DFT results

gas-phase reaction Ru(C6H6) + C6H5OH → RuH(OC6H5)(C6H6), second reactant: a molecular model of a phenolic hydroxyl; surface modeled: an oxidised carbon mask, or a resist; PBE0-D3(BJ)//ωB97X-D3(BJ) (ωB97X-V for some structures) (remark: not checked against measurements); H(products) − H(reactants) at 298 K -165.3 kJ/mol
4H-SiC [P63mc], B on Si's site next to O on C's site, in its lowest form at each charge; r²SCAN (remark: not checked against measurements); lowest eigenvalue of the elastic dipole tensor in charge state +1, with the Fermi level at the VBM (positive for lattice expansion) -18.0 eV; intermediate principal value of the elastic dipole tensor (positive = expansive) for charge state +1, Fermi level at the VBM -12.5 eV; maximum eigenvalue of the elastic dipole tensor P_ij for q = +1 and E_F = E_VBM (positive = expansive) 3.2 eV
the reaction AlH(CH3)2* + RhF6* → AlH(CH3)2F* + RhF5* on Al/Rh-terminated RhAl(110); r²SCAN+rVV10//rev-vdW-DF2 (remark: the same calculation in rev-vdW-DF2 missed its lab check; a bond is so stretched that an adsorbate may be little more than its pieces; only an estimate, as no saddle converged; the top lies below the separated reactants or products); activation energy E_a (reference: reactants adsorbed separately) -0.10 eV
exchange reaction SiHCl3(g) + BH3(g) → SiH2Cl2(g) + BH2Cl(g); ωB97X-D3(BJ); first reactant's reacting Si–Cl bond length 2.03 Å; Si-Cl Mayer BO (reacting bond, reactant 1) 1.22; q(Si) (Hirshfeld, reactant 1) 0.35 e; B–H bond length (reacting bond, second reactant) 1.20 Å; B-H Mayer BO (reacting bond, reactant 2) 0.98; boron partial charge in reactant 2 (Hirshfeld scheme) 0.18 e
the reaction Pt(MeCp)* → Pt* + (MeCp)* on Si-terminated PtSi(011) (axes b < a < c); harmonic transition-state theory on rev-vdW-DF2 (remark: this method missed its lab check on barriers; the saddle is mainly another motion than the bond's breaking); log10 k_f(200 °C) in s⁻¹ 6.6; log10 k_f(300 °C) in s⁻¹ 7.7; log10 k_f(400 °C) in s⁻¹ 8.5; log10(k_rev/s⁻¹) at 300 °C, per site at unit coverages 11.1
clean Mo(110), C atom (in C6H5CoO; bonded to H, 2 C and Co; one of 5 alike) of the adsorbed product of the step CoCp(CO)2 → Co(C5H5)(CO)* + CO*, θ = 0.89 nm⁻²; RPBE ΔSCF on r²SCAN+rVV10 geometries (remark: its lab check passed, but had no case like this; the product may have lower forms); Fermi-referenced C 1s XPS binding energy calibrated to a single measured peak 284.65 eV
NiAl [Pm-3m], step along [010] on the Al-ended (100) surface, unreconstructed, one layer high, from the vicinal (301) surface with terraces 8.6 Å wide, lowest-energy edge termination in PBEsol at midway chemical potentials, whose least coordinated atom is Al with 8 neighbours, with 0.5 fewer Al atoms per period than the crystal and its terraces would have; r²SCAN+rVV10 on rescaled PBEsol geometries (remark: such dipoles came out smaller than the few measured ones); step-induced dipole moment μ per edge repeat (μ > 0 lowers the work function) -0.181 D
ligand substitution [Cu(H2O)6]²⁺ + C2H2N3⁻ ⇄ [Cu(C2H2N3)(H2O)5]⁺ + H2O in aqueous medium, ligand, in any protonation state: 1,2,4-triazole; LC-ωPBE-D3(BJ)/SMD//B3LYP-D4 with no outer waters (remark: the same calculation in ωB97M-V/SMD missed its lab check; the method's mean absolute error on like measurements is 8.8 log units); base-10 logarithm of the binding constant K at 25 °C 14.8
La5Pb3Ru [P6_3/mcm], r2SCAN-optimized geometry; LAK; ⟨v_F⟩ 2.49 ×10⁵ m/s
C on O's site near the interface of amorphous SiO2 on amorphous InGaZnO4 (model 2), 4.0 Å into the amorphous InGaZnO4 from interface 1; HSE06 (remark: one site in one model; a metastable level; the glass itself may hold the carrier; includes a wider rearrangement of the stack; this method missed its lab check); (+2/+1) charge transition level above the VBM of amorphous InGaZnO4 2.52 eV; (+1/0) charge transition level above the VBM of amorphous InGaZnO4 2.39 eV; (0/-1) charge transition level above the VBM of amorphous InGaZnO4 2.58 eV
bare Ru(0001), reaction [C5H14NSi]* + Ta(NtBu)(NMe2)3 → NMe2* + [C5H14NSi]Ta(NtBu)(NMe2)2* (Ta(NtBu)(NMe2)3 = (tert-butylimido)tris(dimethylamido)tantalum) at a full inhibitor layer of (dimethylamino)trimethylsilane (bound by SiMe3(NMe2) → SiC5H14N* + ½ H2; 1.9 per nm²), 1.57 nm² cell; rev-vdW-DF2//r²SCAN+rVV10 (remark: not checked against measurements; from a constrained structure, not a true saddle); transition-state energy referenced to the reactants at infinite separation 2.66 eV; activation energy E_a referenced to the adsorbed state 2.83 eV
clean Pt(111), reaction MoCl5 → MoCl4* + Cl* at a full inhibitor layer of aniline (bound by aniline → aniline*; 1.8 per nm²), less one molecule per cell,, in-plane cell area 1.67 nm²; optB88-vdW//r²SCAN+rVV10 (remark: not checked against measurements; its electronic state is in doubt); reaction energy from the separated reactants to the adsorbed products -3.19 eV
amorphous Si3N4 with 4.3 NH2 and 4.3 NH per nm², reaction NH2* + OctSH → C8H17S* + NH3 (OctSH = 1-octanethiol), 2.33 nm² cell, gas at 10 Pa; transition-state theory on ωB97M-V//r²SCAN+rVV10 (remark: r2SCAN+rVV10 missed its lab check on sticking probabilities; its edge-sharing tetrahedra may be unusually reactive; one patch of a glass that a learned potential made; the slab has a lower form); log10(r_net / s⁻¹) per site at 150 °C, competing reactions neglected -5.6; log10(r_net / s⁻¹) per site at 250 °C, competing reactions neglected -5.2; log10(r_net / s⁻¹) per site at 350 °C, competing reactions neglected -4.9; log10(r_net / s⁻¹) per site at 450 °C, competing reactions neglected -4.7
indium gallium zinc oxide [P2/m], N_{O}, cation-ordered structure, O site coordinated by 3 In + 1 Zn (mean distance 2.12 Å), total magnetic moment 0 μB for q = +5 and 1 μB for q = +4; r²SCAN (remark: it has rearranged away from the named sites; a lower electronic state was found; an unsure charge correction; one charge would lose its carrier to a band; such values missed their lab check); emission FWHM at 0 K for electron capture in charge state +5 0.53 eV
aqueous oxidation of the Si-C bond of SiF3-CH3 (a cluster model of a low-k organosilicate) by peracetic acid, 3 extra explicit H2O, [etchant] = 1 M, multistep oxidation pathway; ωB97M-V/SMD//B3LYP-D4 (remark: this method missed its lab check; probably too high, as this functional overestimates saddles with a long O-O bond); electronic energy of the second transition state relative to the separated reactants (C-O forms, Si-C breaks and O-O breaks) 76.0 kJ/mol
HI/RuAl(110), clean surface, undissociated, 1.00 molecules/nm²; r²SCAN+rVV10 (remark: at best metastable, as a reacted form is lower in r2SCAN+rVV10); shortest bond from adsorbate I to surface Ru 2.72 Å; largest I-H bond length change upon adsorption 0.063 Å
o-hafnium dioxide [Pca2_1], H_{i}, chemical potentials referenced to the elemental phases; rev-vdW-DF2 with HSE06 band edges (remark: a lower state may be missing; not checked against measurements); formation energy with the Fermi level at midgap 0.60 eV; favoured charge state with the Fermi energy at the middle of the band gap 1 e
GaAs(110) slab with 8.9 HF per nm² adsorbed on its originally bare surface, 1.35 nm² slab cell; RPBE//r²SCAN+rVV10 (remark: r2SCAN+rVV10 missed its lab check on level shifts); vacuum level shift relative to the unmodified surface, referenced to the electrostatic potential deep in the slab 1.03 eV
diamond-cubic germanium, C_{Ge}–F_{i} pair, at the measured lattice, charge +1, atom: Ge with 1 F at 1.88 Å, 1 C at 2.03 Å and 2 Ge at 2.49 Å, 1.9 Å from the defect; HSE06 ΔSCF on r²SCAN geometries (remark: such values missed their lab check; one k-point can split like atoms by about 0.3 eV); ΔE_B(Ge 2p) relative to the perfect crystal 1.38 eV
F-covered SiO2(0001) (α-quartz, 9.7 F/nm²), etch step (*O)2SiF2 + HF(g) → (*O)SiF3 + *OH (HF breaking the Si-O back bond), A_cell = 1.44 nm²; r²SCAN+rVV10; Si-F distance at the transition state (a bond that the reaction forms) 1.82 Å; O-H distance at the transition state (a bond that the reaction forms) 1.14 Å; fluorine–hydrogen separation in the transition state for the bond that breaks 1.24 Å; silicon–oxygen separation in the transition state for the bond that breaks 1.76 Å; lower bound for the imaginary wavenumber at the transition state 676 1/cm
interstitial H in the Rh(111) subsurface, 10.6 H/nm² adlayer (6 per cell), weakest-bound atom placed in its most stable position at most 2.15 Å beneath the surface, all others adsorbed; rev-vdW-DF2; Δz of H from the topmost clean-surface atoms (positive outward) -0.86 Å; nearest-neighbor H–Rh distance 1.83 Å; distance from H to its nearest H neighbor in the adlayer 3.29 Å; H Bader charge -0.07 e
gaseous MoMeF4, name: tetrafluoro(methyl)molybdenum; ωB97M-V//ωB97X-D3(BJ); molybdenum 4d content of the orbital vacated by vertical electron removal 69 %; fluorine 2p content of the orbital vacated by vertical electron removal 23 %; residual weight of the vertically ionized orbital after projecting out the occupied free-atom shells 4 %; root-mean-square (RMS) radius of the orbital from which the electron is removed in vertical ionization 1.3 Å
the gas-phase reaction PH2(hmds) → PH2 + hmds, hmds: bis(trimethylsilyl)amido; a collision-limit estimate on PBE0-D3(BJ) (remark: not checked against measurements); log10 of the upper-bound first-order rate constant (s⁻¹) in the high-pressure limit at 200 °C -16.0; log10 of the upper-bound first-order rate constant (s⁻¹) in the high-pressure limit at 300 °C -9.8; log10 of the upper-bound first-order rate constant (s⁻¹) in the high-pressure limit at 400 °C -5.5
tetragonal (P42/nmc) Hf0.5Zr0.5O2 with Ga on 9.38% of the cation sites and V on 9.38% of the cation sites, stress-free, one quasi-random Hf13Zr13Ga3V3O64 cell; PBEsol (remark: not checked against measurements; the tetragonal cell is distorted, and is tetragonal only on average); orientationally averaged ε_∞ 5.48